Simulation summary

| Crystal | Symmetry | System | Functional | Remark | Result |
|---|---|---|---|---|---|
| ThRu2Ge2 | I4/mmm | Si_Ge defect, 1 in 10 | PBEsol | - | electronic DOS in a window of about ±0.4 eV centered on the Fermi energy 0.486 states/eV per atom |
| HfNbCN | P4/mmm | - | vdW-DF-cx | - | electronic DOS in a window of about ±0.4 eV centered on the Fermi energy 0.348 states/eV per atom |
| SrCa4La3 | Im-3m | - | PBEsol | - | electronic DOS in a window of about ±0.4 eV centered on the Fermi energy 1.483 states/eV per atom; Voigt–Reuss–Hill shear modulus 13.49 GPa; isotropic Young's modulus in the Voigt–Reuss–Hill (VRH) scheme 33.74 GPa; highest zone-center phonon frequency of the computed cell 159.9 cm⁻¹; excess enthalpy over a mechanical mixture of Pm-3m SrCa and Pm-3m CaLa 21.54 meV atom⁻¹ |
| B2 AuZn | Pm-3m | - | PBE | - | electronic DOS in a window of about ±0.4 eV centered on the Fermi energy 0.238 states/eV per atom |
| HfTiSiGe | Pmmm | - | PBEsol | - | electronic DOS in a window of about ±0.4 eV centered on the Fermi energy 0.590 states/eV per atom |
| Ti2GeSi3 | P2/c | - | PBEsol | - | electronic DOS in a window of about ±0.4 eV centered on the Fermi energy 0.361 states/eV per atom |
| HfZr2CN2 | P-3m1 | P substituting for C, 1 in 4 | RPBE | - | electronic DOS in a window of about ±0.4 eV centered on the Fermi energy 0.301 states/eV per atom |
| TaMo3S8 | P-6m2 | - | TPSS | doubtful | electronic DOS in a window of about ±0.4 eV centered on the Fermi energy 0.171 states/eV per atom |
| Si4C3Ge | Pm | - | SCAN | - | electronic DOS in a window of about ±0.4 eV centered on the Fermi energy 0.111 states/eV per atom |
| CdI2-type RhTe2 | - | Br_Te defect, 1 in 18 | LDA | - | electronic DOS in a window of about ±0.4 eV centered on the Fermi energy 0.485 states/eV per atom |
| RuCo4Si10 | C2/m | Pd_Co defect (site 1 of 2), 1 in 8 | r²SCAN+rVV10 | - | electronic DOS in a window of about ±0.4 eV centered on the Fermi energy 0.335 states/eV per atom |
| TaWS4 | P-6m2 | Sb substituting for Ta, 1 in 4 | PBE+D3(BJ) | doubtful | electronic DOS in a window of about ±0.4 eV centered on the Fermi energy 0.215 states/eV per atom |